Calculated properties

NbRu3O8 [No. 65] | DFT-PBE | longest O bond length in the first coordination shell: 2.065 Å
Bi4NO4Br [C2/m], -3% uniaxial strain along [010] | DFT-PBEsol | longest O bond length in the first coordination shell: 2.464 Å | mean ε_trans: 0.964 %
Sr2OCl2 [No. 65], at 6 GPa | DFT-r2SCAN | longest O bond length in the first coordination shell: 2.358 Å | volumetric strain: -10.47 %
CrMnO4 [No. 65], +1.6% uniaxial strain along [001] | DFT-PBE | longest O bond length in the first coordination shell: 1.911 Å | mean ε_trans: -0.487 %
Cu2TlSe2O10 [No. 12], -3% biaxial strain in the (001) plane | DFT-PBEsol | longest O bond length in the first coordination shell: 1.893 Å
orthorhombic-I HfO2, +0.8% biaxial strain in the (100) plane | DFT-PBEsol | longest O bond length in the first coordination shell: 2.213 Å | perpendicular strain ε_⊥ along the (100) normal: -0.714 %
Ti3VO8 [No. 71], +0.5% uniaxial strain along [010] | DFT-PBE | longest O bond length in the first coordination shell: 2.009 Å | mean ε_trans: -0.062 %
NaCaAsO4 [No. 62] | DFT-PBE | longest O bond length in the first coordination shell: 1.729 Å